DFT results

a-InGaZnO4 at a low density of 5.53 g/cm³, Ga atom (neighbours O at 1.84, 1.86 and 1.89 Å; H at 1.65 Å; nearest metal Zn at 2.86 Å; 1.65 Å from the defect) at an O vacancy holding two H (charge 0; as two H on metals; the missing O was bonded to 1 In and 2 Ga; nearest metals Ga at 1.6 Å, In at 2.2 Å, Ga at 2.5 Å, Zn at 2.9 Å and Ga at 3.6 Å); LAK ΔSCF on r2SCAN geometries (remark: not checked against measurements; a learned potential made the glass); Ga 2p XPS binding energy shift vs. the mean over Ga atoms in the defect-free film -0.02 eV
GaN, As_N-F_N complex, charge +2, atom: Ga with 2 N at 1.87 Å, 1 As at 2.23 Å and 1 F at 2.28 Å, 2.2 Å from the defect; HSE06 ΔSCF on r2SCAN geometries (remark: such values missed their lab check, which had only other elements); Ga 2p binding energy shift with respect to the pristine bulk 1.48 eV
Ga-Zn-O in the amorphous phase (Ga:Zn at. ratio 2:1), Ga atom (with a share of the trapped electrons; neighbours O at 1.81, 1.93 and 1.99 Å; nearest metal Ga at 2.59 Å; 1.4 Å from the defect) at an O vacancy (charge 0; the missing O was bonded to 2 Ga and 2 Zn; nearest metals Ga at 1.4 Å, Ga at 1.6 Å, Zn at 2.1 Å, Zn at 2.6 Å and Ga at 3.4 Å); LAK ΔSCF on r2SCAN geometries (remark: not checked against measurements; a learned potential made the glass); Ga 2p XPS binding energy shift vs. the mean over Ga atoms in the defect-free film -0.36 eV
epitaxial Al0.25Ga0.75N on GaN(0001) with no misfit strain relaxation, Ga atom (bonded to 4 N at 1.89 to 2.33 Å and 1 H at 1.94 Å; bonded to the added H; 1.7 Å into the Al0.25Ga0.75N from the interface at the N face (000-1) of GaN) at interstitial H (charge +1; 0.2 Å into the GaN from the interface at the N face (000-1) of GaN) in a stack; HSE06 ΔSCF (remark: atoms' shifts narrowly missed their lab check; one small model of the interface; the alloy is an ordered stand-in); Ga 2p chemical shift relative to the same atom in the absence of the defect 1.15 eV
zinc-blende GaAs (F-43m), interstitial Ga, charge +1, atom: Ga with 4 As at 2.41 to 2.55 Å and 1 Ga at 2.64 Å, bonded to the defect's own Ga; HSE06 ΔSCF on r2SCAN geometries (remark: such values missed their lab check, which had only other elements; one k-point can split like atoms by about 0.3 eV); Ga 2p binding energy shift with respect to the pristine bulk 0.36 eV
amorphous oxide with a metal composition of In:Ga:Zn = 2:1:1, Ga atom (neighbours O at 1.81, 1.86 and 1.97 Å; H at 1.56 Å; nearest metal Zn at 2.87 Å; 1.56 Å from the defect) at an O vacancy holding two H (charge 0; as two H on metals; the missing O was bonded to 2 Ga and 1 Zn; nearest metals Ga at 1.9 Å, Zn at 1.9 Å, Ga at 2.2 Å, Ga at 2.8 Å and In at 3.6 Å); HSE06 ΔSCF on r2SCAN geometries (remark: not checked against measurements; a learned potential made the glass; includes a lasting rearrangement of the glass); Ga 2p XPS binding energy shift vs. the mean over Ga atoms in the defect-free film 0.30 eV
all-amorphous HfO2-on-InGaZn4O7 stack, Ga atom (bonded to 5 O at 1.84 to 2.26 Å; 1.8 Å into the amorphous InGaZn4O7 from the interface) in a stack; PBEsol ΔSCF on HSE06 geometries (remark: atoms' shifts narrowly missed their lab check; one small model of the interface); ΔEB(Ga 2p) referenced to the average line position inside the a-InGaZn4O7 layer -0.40 eV; Ga 2p binding-energy shift in the initial-state approximation, referenced to the mean line inside the amorphous InGaZn4O7 layer -0.39 eV; Ga 2p binding-energy shift due to final-state effects (reference: average line inside the amorphous InGaZn4O7 film) -0.01 eV
amorphous oxide with a metal composition of In:Ga:Zn = 1:3:6, Ga atom (with a share of the trapped electrons; neighbours O at 1.84, 1.85 and 2.02 Å; nearest metal Ga at 2.51 Å; 1.67 Å from the defect) at an O vacancy (charge 0; the missing O was bonded to 1 In, 2 Ga and 1 Zn; nearest metals Ga at 1.7 Å, Ga at 1.7 Å, Zn at 1.8 Å, In at 2.7 Å and Ga at 3.2 Å); r2SCAN ΔSCF (remark: not checked against measurements; a learned potential made the glass); Ga 2p XPS binding energy shift vs. the mean over Ga atoms in the defect-free film 0.18 eV
monoclinic Ga2O3, C_O-N_O complex, charge +1, on the O site with 3 Ga at 1.84 to 1.94 Å, atom: Ga with 3 O at 1.82 to 1.88 Å and 1 C at 1.96 Å, 2.0 Å from the defect; PBEsol ΔSCF on r2SCAN geometries (remark: such values missed their lab check, which had only other elements); Ga 2p core-level shift relative to the same site in the perfect crystal -0.11 eV; ΔEB(Ga 2p) relative to the perfect-crystal Ga site average -0.04 eV
amorphous In-Ga-Zn oxide (In:Ga:Zn = 4:2:3), Ga atom (neighbours O at 1.84, 1.86 and 1.88 Å; H at 1.72 and 1.91 Å; nearest metal In at 3.02 Å; 1.72 Å from the defect) at an O vacancy holding two H (charge 0; as two H on metals; the missing O was bonded to 2 In and 2 Ga; nearest metals Ga at 1.7 Å, Ga at 2.2 Å, In at 2.4 Å, In at 2.4 Å and Zn at 3.6 Å); r2SCAN ΔSCF (remark: not checked against measurements; a learned potential made the glass); Ga 2p XPS binding energy shift vs. the mean over Ga atoms in the defect-free film 0.17 eV
amorphous In-Ga-Zn oxide (In:Ga:Zn = 5:1:3), Ga atom (neighbours O at 1.82, 1.83, 1.84 and 1.88 Å; nearest metal Ga at 3.09 Å), defect-free, quenched sample 1; HSE06 ΔSCF on r2SCAN geometries (remark: not checked against measurements; a learned potential made the glass); Ga 2p XPS binding energy shift vs. the mean over Ga atoms in the defect-free film 0.35 eV
all-amorphous HfO2-on-InGaZnO4 stack, Ga atom (bonded to 5 O at 1.83 to 2.04 Å; 2.6 Å from the defect's centre; 1.0 Å into the amorphous InGaZnO4 from the interface) at interstitial H (charge +1; 0.5 Å into the amorphous HfO2 from the interface) in a stack; HSE06 ΔSCF (remark: atoms' shifts narrowly missed their lab check; one small model of the interface); ΔBE(Ga 2p) vs. the interior mean of defect-free amorphous InGaZnO4 0.10 eV
amorphous oxide with a metal composition of In:Ga:Zn = 2:2:1, Ga atom (neighbours O at 1.88, 1.88, 1.95, 1.99 and 2.02 Å; nearest metal Ga at 3.03 Å), quenched sample no. 7, free of defects; HSE06 ΔSCF on r2SCAN geometries (remark: not checked against measurements; a learned potential made the glass); Ga 2p XPS binding energy shift vs. the mean over Ga atoms in the defect-free film -0.20 eV
amorphous oxide with a metal composition of In:Ga:Zn = 1:1:4, Ga atom (neighbours O at 1.80, 1.82, 1.85 and 1.94 Å; nearest metal Zn at 2.67 Å; 3.08 Å from the defect) at an O vacancy (charge +2; the missing O was bonded to 2 Ga and 1 Zn; nearest metals Zn at 2.6 Å, Ga at 3.0 Å, Zn at 3.1 Å, Ga at 3.1 Å and In at 3.1 Å); HSE06 ΔSCF on r2SCAN geometries (remark: not checked against measurements; a learned potential made the glass; includes a lasting rearrangement of the glass; without the cell's charged background, about 0.2 eV higher per unit of positive charge); Ga 2p XPS binding energy shift vs. the mean over Ga atoms in the defect-free film 0.17 eV
amorphous oxide with a metal composition of In:Ga:Zn = 3:1:2, Ga atom (neighbours O at 1.84, 1.85 and 1.89 Å; H at 1.55 Å; nearest metal Ga at 3.00 Å; 1.55 Å from the defect) at an O vacancy holding one H (charge -1; as H on metal; the missing O was bonded to 2 In and 1 Ga; nearest metals Ga at 1.8 Å, In at 2.2 Å, In at 2.4 Å, Ga at 3.4 Å and Zn at 3.5 Å); r2SCAN ΔSCF (remark: not checked against measurements; a learned potential made the glass; it may ionize in a larger cell; metals trap two of the electrons, and in HSE06 such forms are almost never as stable as charge +1; without the cell's charged background, about 0.2 eV higher per unit of positive charge); Ga 2p XPS binding energy shift vs. the mean over Ga atoms in the defect-free film -0.06 eV
all-amorphous HfO2-on-InGa3Zn2O8 stack, Ga atom (bonded to 3 O at 1.82 to 1.84 Å and 1 N at 1.86 Å; bonded to the added N; 6.8 Å into the amorphous InGa3Zn2O8 from the interface) at an O vacancy with added N (charge -1; 6.2 Å into the amorphous InGa3Zn2O8 from the interface) in a stack; PBEsol ΔSCF on HSE06 geometries (remark: atoms' shifts narrowly missed their lab check; one small model of the interface; includes a wider rearrangement of the stack); Ga 2p chemical shift relative to the same atom in the absence of the defect -0.75 eV; initial-state term of ΔEB(Ga 2p) relative to the same atom in the defect-free model -0.55 eV; Ga 2p ΔBE, final-state part (with defect minus without, same atom) -0.20 eV
amorphous In-Ga-Zn oxide (In:Ga:Zn = 1:1:2), Ga atom (neighbours O at 1.87, 1.90, 1.93, 1.97 and 2.18 Å; nearest metal In at 2.94 Å; 2.25 Å from the defect) at interstitial H (charge +1; as a hydroxyl; nearest metals Ga at 2.3 Å, Zn at 2.4 Å, Zn at 2.5 Å, Zn at 2.6 Å and In at 3.1 Å); HSE06 ΔSCF on r2SCAN geometries (remark: not checked against measurements; a learned potential made the glass; without the cell's charged background, about 0.2 eV higher per unit of positive charge); Ga 2p XPS binding energy shift vs. the mean over Ga atoms in the defect-free film 0.19 eV
amorphous oxide with a metal composition of In:Ga:Zn = 1:3:2, Ga atom (with a share of the trapped electrons; neighbours O at 1.88, 1.89 and 1.95 Å; nearest metal Ga at 2.57 Å; 1.76 Å from the defect) at an O vacancy (charge 0; the missing O was bonded to 2 Ga and 1 Zn; nearest metals Ga at 1.5 Å, Ga at 1.8 Å, Zn at 2.7 Å, Ga at 3.4 Å and Zn at 3.5 Å); HSE06 ΔSCF on r2SCAN geometries (remark: not checked against measurements; a learned potential made the glass); Ga 2p XPS binding energy shift vs. the mean over Ga atoms in the defect-free film -0.41 eV
amorphous oxide with a metal composition of In:Ga:Zn = 1:4:1, nearest metal to an H on metal at an O vacancy holding one H (charge +1); r2SCAN ΔSCF (remark: not checked against measurements; a learned potential made the glass; without the cell's charged background, about 0.2 eV higher per unit of positive charge); Ga 2p XPS binding-energy shift from the element's average in the defect-free film (mean over 5 Ga-occupied sites) 0.07 eV; minimum Ga 2p core-level shift (CLS) across 5 Ga sites, referenced to the mean Ga binding energy in the defect-free film -0.32 eV; Ga 2p chemical shift with respect to the average Ga 2p binding energy in the defect-free film, highest of 5 sites where that atom is gallium 0.66 eV
HfO2 layer on the (0001) surface of GaN, Ga atom (bonded to 1 H at 1.56 Å and 3 N at 1.97 to 1.99 Å; 0.8 Å into the GaN from the interface at the Ga face (0001) of GaN) in a stack; r2SCAN ΔSCF on HSE06 geometries (remark: atoms' shifts narrowly missed their lab check; one small model of the interface); Ga 2p core-level shift with respect to the mean binding energy in the GaN interior -0.18 eV
Si3N4 on the polar faces of GaN, Ga atom (bonded to 3 N at 1.87 to 1.89 Å; 2.7 Å from the defect's centre; 1.1 Å into the GaN from the interface at the Ga face (0001) of GaN) at an N vacancy (charge +1; 1.5 Å into the amorphous Si3N4 from the interface at the Ga face (0001) of GaN) in a stack; HSE06 ΔSCF (remark: atoms' shifts narrowly missed their lab check; one small model of the interface; a bond of the stack has broken); ΔEB(Ga 2p) with respect to the mean EB inside the GaN without the defect 1.30 eV
Ga-Zn-O in the amorphous phase (Ga:Zn at. ratio 5:1), Ga atom (with a share of the trapped electrons; neighbours O at 1.94, 2.00 and 2.02 Å; nearest metal Zn at 2.40 Å; 3.71 Å from the defect) at interstitial H (charge -1; as a hydroxyl; nearest metals Ga at 2.4 Å, Ga at 2.6 Å, Ga at 2.6 Å, Ga at 2.8 Å and Zn at 2.8 Å); HSE06 ΔSCF on r2SCAN geometries (remark: not checked against measurements; a learned potential made the glass; it may ionize in a larger cell; metals trap two of the electrons, and in HSE06 such forms are almost never as stable as charge +1; includes a lasting rearrangement of the glass; without the cell's charged background, about 0.2 eV higher per unit of positive charge); Ga 2p XPS binding energy shift vs. the mean over Ga atoms in the defect-free film -1.12 eV
all-amorphous HfO2-on-In3GaZn2O8 stack, Ga atom (bonded to 4 O at 1.79 to 1.95 Å; 6.1 Å from the defect's centre; 1.1 Å into the amorphous In3GaZn2O8 from the interface) at an O vacancy with added H (charge +3; 0.3 Å into the amorphous HfO2 from the interface) in a stack; r2SCAN ΔSCF on HSE06 geometries (remark: atoms' shifts narrowly missed their lab check; one small model of the interface; includes a wider rearrangement of the stack; atoms move off their sites; the passivant doesn't stay bonded at the defect); Ga 2p chemical shift relative to the same atom in the absence of the defect 0.53 eV
SiO2/GaN structure with polar interfaces, Ga atom (bonded to 3 N at 1.87 to 1.88 Å; 2.4 Å from the defect's centre; 5.7 Å into the GaN from the interface at the Ga face (0001) of GaN) (the higher in binding energy of 2 such) at an N vacancy (charge +3; 5.9 Å into the GaN from the interface at the N face (000-1) of GaN) in a stack; HSE06 ΔSCF (remark: atoms' shifts narrowly missed their lab check; one small model of the interface; not converged with the cell's size); Ga 2p chemical shift relative to the same atom in the absence of the defect 1.86 eV
amorphous oxide with a metal composition of In:Ga:Zn = 2:1:2, Ga atom (neighbours O at 1.84, 1.91, 2.07 and 2.20 Å; H at 1.68 Å; nearest metal Zn at 2.91 Å; 1.68 Å from the defect) at an O vacancy holding one H (charge +1; as H on metal; the missing O was bonded to 1 In, 1 Ga and 1 Zn; nearest metals Ga at 1.8 Å, Zn at 1.9 Å, In at 2.2 Å, In at 3.5 Å and Ga at 3.5 Å); HSE06 ΔSCF on r2SCAN geometries (remark: not checked against measurements; a learned potential made the glass; without the cell's charged background, about 0.2 eV higher per unit of positive charge); Ga 2p XPS binding energy shift vs. the mean over Ga atoms in the defect-free film 0.31 eV
In-Ga-O in the amorphous phase (In:Ga at. ratio 3:1), Ga atom (neighbours O at 1.81, 1.85, 1.86 and 1.86 Å; nearest metal Ga at 3.15 Å; 3.82 Å from the defect) at an O vacancy (charge +2; the missing O was bonded to 3 In and 1 Ga; nearest metals In at 2.4 Å, In at 2.4 Å, In at 2.7 Å, Ga at 3.0 Å and Ga at 3.5 Å); LAK ΔSCF on r2SCAN geometries (remark: not checked against measurements; a learned potential made the glass; includes a lasting rearrangement of the glass; without the cell's charged background, about 0.2 eV higher per unit of positive charge); Ga 2p XPS binding energy shift vs. the mean over Ga atoms in the defect-free film -0.64 eV
SiO2 on the polar faces of Al0.25Ga0.75N, Ga atom (bonded to 4 N at 1.95 to 1.96 Å; 5.8 Å into the Al0.25Ga0.75N from the interface at the metal face (0001) of Al0.25Ga0.75N) in a stack; HSE06 ΔSCF (remark: atoms' shifts narrowly missed their lab check; one small model of the interface); Ga 2p core-level shift with respect to the mean binding energy in the Al0.25Ga0.75N interior 0.00 eV
epitaxial In0.5Ga0.5P on GaAs(001) with no misfit strain relaxation, Ga atom (bonded to 4 As at 2.45 Å; 9.2 Å into the GaAs from the interface) in a stack; HSE06 ΔSCF (remark: atoms' shifts narrowly missed their lab check; one small model of the interface; the alloy is an ordered stand-in); Ga 2p core-level shift with respect to the mean binding energy in the GaAs interior -0.01 eV
Ga-Zn-O in the amorphous phase (Ga:Zn at. ratio 1:1), Ga atom (neighbours O at 1.77, 1.80 and 1.81 Å; nearest metal Zn at 2.93 Å; 2.48 Å from the defect) at an O vacancy (charge +2; the missing O was bonded to 1 Ga and 3 Zn; nearest metals Ga at 2.5 Å, Zn at 2.6 Å, Zn at 2.7 Å, Zn at 2.8 Å and Ga at 3.6 Å); LAK ΔSCF on r2SCAN geometries (remark: not checked against measurements; a learned potential made the glass; includes a lasting rearrangement of the glass; without the cell's charged background, about 0.2 eV higher per unit of positive charge); Ga 2p XPS binding energy shift vs. the mean over Ga atoms in the defect-free film 0.95 eV
amorphous-SiO2/β-Ga2O3(010) stack, Ga atom (bonded to 4 O at 1.76 to 1.94 Å; at the interface) in a stack; PBEsol ΔSCF on HSE06 geometries (remark: atoms' shifts narrowly missed their lab check; one small model of the interface); Ga 2p core-level shift relative to the mean binding energy inside the β-Ga2O3 0.66 eV; initial-state part of the Ga 2p shift (relative to the mean line inside the β-Ga2O3) 0.48 eV; final-state (screening) part of the Ga 2p shift (relative to the mean line inside the β-Ga2O3) 0.18 eV
amorphous oxide with a metal composition of In:Ga:Zn = 4:1:1, Ga atom (with a share of the trapped electrons; neighbours O at 1.94, 1.97, 2.01 and 2.02 Å; nearest metal In at 2.77 Å; 4.69 Å from the defect) at interstitial H (charge -1; as a hydroxyl; nearest metals In at 2.6 Å, In at 2.6 Å, Zn at 2.7 Å, In at 2.8 Å and In at 2.8 Å); HSE06 ΔSCF on r2SCAN geometries (remark: not checked against measurements; a learned potential made the glass; metals trap two of the electrons, and in HSE06 such forms are almost never as stable as charge +1; without the cell's charged background, about 0.2 eV higher per unit of positive charge); Ga 2p XPS binding energy shift vs. the mean over Ga atoms in the defect-free film -0.02 eV
amorphous In-Ga-Zn oxide (In:Ga:Zn = 1:2:1), Ga atom (neighbours O at 1.82, 1.85 and 1.86 Å; H at 1.65 Å; nearest metal Ga at 2.98 Å; 1.65 Å from the defect) at an O vacancy holding one H (charge +1; as H on metal; the missing O was bonded to 1 In and 2 Ga; nearest metals Ga at 1.8 Å, In at 1.9 Å, Ga at 2.2 Å, Ga at 3.6 Å and Ga at 3.7 Å); r2SCAN ΔSCF (remark: not checked against measurements; a learned potential made the glass; includes a lasting rearrangement of the glass; without the cell's charged background, about 0.2 eV higher per unit of positive charge); Ga 2p XPS binding energy shift vs. the mean over Ga atoms in the defect-free film -0.01 eV